Simulation summary

1. TiWAl intermetallic (space group P-6m2): PBEsol lattice constant a 4.495 Å, lattice constant c 2.664 Å, density 9.216 g/cm³, mean distance to the nearest neighbour 2.618 Å, shortest distance from Ti to its first shell of neighbours 2.595 Å, longest distance from Ti to its first shell of neighbours 2.917 Å
2. GeSi3 (space group P3m1), (10-10) in-plane biaxial strain of -1%: GW (G0W0 from PBE) calculated smallest direct gap 1.109 eV